First-principles data

formula; space group; theory; result
sodium lithium selenide NaLiSe; F-43m, cubic; PET-OMat-S (machine-learned potential); bulk elastic modulus 27 GPa
calcium gold oxide Ca5Au2O8; I4/mmm, tetragonal; HSE12s; calculated band-gap energy 3.26 eV